Computed values

SiHMe3 adsorbed on bare rutile TiO2(110), coverage 0.87 per nm², reacted: split into SiC3H9 (on O) and OH (with O from the surface, unbound), 1 Si-H bond opened / rev-vdW-DF2//r²SCAN+rVV10 (remark: not checked against measurements; electrons probably enter the slab's conduction band, so it's sensitive to the cell and method; depends on the slab's thickness; other products may be lower) / reactive adsorption energy relative to the gas-phase molecule (negative = exothermic): -1.07 eV